SiO2 on a Si(110) substrate, Si dangling bond (backed by three Si, a centre of the Pb family) near the interface, 0.7 Å into the Si from interface 2, total charge 0, reaction: Si• + HF → Si-F + H; hybrid DFT (HSE06) (remark: one path at one site in one model; the released atom ends up bonded, not free; an end point may not be fully relaxed; more than one step, with one saddle converged; not checked against measurements); transition-state energy relative to the isolated neutral dangling bond and gas-phase HF: 1.23 eV
As dangling bond backed by one As atom, one Ga atom and one In atom near the Al2O3 interface with the As-terminated (001) face of In0.5Ga0.5As, 1.4 Å into the In0.5Ga0.5As from interface 2, the lower As-terminated (001) face of In0.5Ga0.5As against Al2O3, total charge 0, reaction: among the atoms of As• + HF, a step that breaks As-H and forms As-H; r2SCAN+rVV10 (remark: one path at one site in one model; a more direct path may be much lower; more than one step, with one saddle converged; not checked against measurements); transition-state energy relative to the isolated neutral dangling bond and gas-phase HF: 0.32 eV
Si dangling bond back-bonded to three O atoms near the interface of SiO2 on the polar (0001) and (000-1) faces of 4H-SiC, 4.6 Å into the amorphous SiO2 from interface 1, the Si face, (0001), of 4H-SiC against SiO2, total charge 0, reaction: Si• + HF → Si-F + H; HISS (remark: one path at one site in one model; the released atom ends up bonded, not free; an end point may not be fully relaxed; more than one step, with one saddle converged; not checked against measurements); transition-state energy relative to the isolated neutral dangling bond and gas-phase HF: 0.91 eV
Si2N2O on a Si(001) substrate, Si dangling bond (backed by three Si, a centre of the Pb family) near the interface, 0.8 Å into the Si from interface 1, total charge 0, reaction: Si• + HF → Si-F + H; RPBE (remark: one path at one site in one model; the released atom ends up bonded, not free; an end point may not be fully relaxed; not checked against measurements); transition-state energy relative to the isolated neutral dangling bond and gas-phase HF: 1.54 eV; EFS relative to neutral DB + HF(g): 0.02 eV; reaction energy ΔEr with non-interacting reactants and non-interacting products: 0.97 eV
near-interface Ge dangling bond backed by three Ge, GeO2 on Ge(001), 0.9 Å into the Ge from interface 1, total charge 0, reaction: Ge• + HF → Ge-F + H; RPBE (remark: one path at one site in one model; a route with other bond changes is lower; may include a change elsewhere in the stack; not checked against measurements); transition-state energy relative to the isolated neutral dangling bond and gas-phase HF: 2.26 eV
a Si dangling bond (backed by three Si) near the interface of HfO2/SiO2 on Si(001), 0.6 Å into the Si from interface 4, the lower (001) face of Si against SiO2, total charge 0, reaction: Si• + HF → Si-F + H; HISS (remark: one path at one site in one model; the released atom ends up bonded, not free; not checked against measurements); transition-state energy relative to the isolated neutral dangling bond and gas-phase HF: 1.48 eV; EFS relative to neutral DB + HF(g): -0.01 eV; reaction energy ΔEr with non-interacting reactants and non-interacting products: 0.49 eV
O3≡Si• dangling bond near the SiO2/Si0.5Ge0.5(001) interface, with the Si0.5Ge0.5 pseudomorphically strained to Si, 3.6 Å into the amorphous SiO2 from interface 2, total charge 0, reaction: Si• + HF → Si-F + H; DFT (r2SCAN) (remark: one path at one site in one model; the released atom ends up bonded, not free; more than one step, with one saddle converged; not checked against measurements); transition-state energy relative to the isolated neutral dangling bond and gas-phase HF: 0.55 eV
•Ga≡N3 defect near the interface of SiO2 on polar-face Al0.25Ga0.75N, 0.6 Å into the Al0.25Ga0.75N from interface 1, the metal face, (0001), of Al0.25Ga0.75N against SiO2, total charge 0, reaction: Ga• + HF → Ga-F + H; DFT (r2SCAN) (remark: one path at one site in one model; the released atom ends up bonded, not free; an end point may not be fully relaxed; a doubtful saddle; no saddle lies above both ends; more than one step, with one saddle converged; not checked against measurements); transition-state energy relative to the isolated neutral dangling bond and gas-phase HF: -0.63 eV
a Ga dangling bond (backed by three N) near the interface of SiO2 on the polar faces of GaN, 0.7 Å into the GaN from interface 1, the Ga face, (0001), of GaN against SiO2, total charge 0, reaction: among the atoms of Ga• + HF, a step that breaks Ga-O, Ga-F, Ga-O and O-H and forms Ga-F and H-H; r2SCAN+rVV10 (remark: one path at one site in one model; a more direct path may be much lower; may include a change elsewhere in the stack; more than one step, with one saddle converged; not checked against measurements); transition-state energy relative to the isolated neutral dangling bond and gas-phase HF: -0.15 eV
•Si≡N3 defect near the interface of Si3N4 on polar-face GaN, 5.1 Å into the amorphous Si3N4 from interface 2, the N face, (000-1), of GaN against Si3N4, total charge 0, reaction: Si• + HF → Si-F + H; LC-ωPBE (remark: one path at one site in one model; a higher saddle may be missing; more than one step, with one saddle converged; not checked against measurements); transition-state energy relative to the isolated neutral dangling bond and gas-phase HF: 0.30 eV
Si4O5N2 on a Si(001) substrate, Si dangling bond (backed by three Si, a centre of the Pb family) near the interface, 0.9 Å into the Si from interface 1, total charge 0, reaction: Si• + HF → Si-F + H; LC-ωPBE (remark: one path at one site in one model; a route with other bond changes is lower; the released atom ends up bonded, not free; an end point may not be fully relaxed; more than one step, with one saddle converged; not checked against measurements); transition-state energy relative to the isolated neutral dangling bond and gas-phase HF: 1.85 eV
silicon dangling bond back-bonded to three carbon atoms near the interface of Al2O3 with the (0001) face of 4H-SiC, 0.8 Å into the 4H-SiC from interface 1, the Si face, (0001), of 4H-SiC against Al2O3, total charge 0, reaction: Si• + HF → Si-F + H; DFT (r2SCAN) (remark: one path at one site in one model; a route with other bond changes is lower; not checked against measurements); transition-state energy relative to the isolated neutral dangling bond and gas-phase HF: 0.43 eV
a Si dangling bond (backed by three Si) near the interface of Al2O3 on Si(001), 0.9 Å into the Si from interface 1, the upper (001) face of Si against Al2O3, total charge 0, reaction: Si• + HF → Si-F + H; DFT (r2SCAN) (remark: one path at one site in one model; the released atom ends up bonded, not free; more than one step, with one saddle converged; not checked against measurements); transition-state energy relative to the isolated neutral dangling bond and gas-phase HF: 0.12 eV
silicon dangling bond with two Si neighbors and one O neighbor, near the interface between Si(001) and HfO2, 0.4 Å into the Si from interface 1, the upper (001) face of Si against HfO2, total charge 0, reaction: Si• + HF → Si-F + H; LC-ωPBE (remark: one path at one site in one model; the released atom ends up bonded, not free; an end point may not be fully relaxed; more than one step, with one saddle converged; not checked against measurements); transition-state energy relative to the isolated neutral dangling bond and gas-phase HF: 0.35 eV